Calculated properties

In3Al3AsSb5 [Pmm2] by PBEsol -> calculated VBM–CBM gap 0.36 eV
Al4C2Ge [R3m], at 8 GPa by PBEsol -> calculated VBM–CBM gap 0.00 eV
Ga4S3Te3 [C2/m], on the lattice of As4S3Te3 by LDA -> calculated VBM–CBM gap 0.00 eV
YScPb [I4/mmm], -2.25% (001) biaxial strain by LDA -> calculated VBM–CBM gap 0.00 eV
ordered Ge0.25Si0.75C [Cm] by PBE -> calculated VBM–CBM gap 2.32 eV
Sr2TiSnO6 [P4/mmm], P4/mmm atomic arrangement with 33% mixed pairs by PBE -> calculated VBM–CBM gap 1.95 eV
In3GaAsSb3 [Pmm2] by PBEsol -> calculated VBM–CBM gap 0.00 eV
Au2Pb [Fd-3m], +1.6% (001) biaxial strain by LDA -> calculated VBM–CBM gap 0.00 eV; vs measured: unstrained Au2Pb (Fd-3m): band gap 0 eV (a metal, no gap)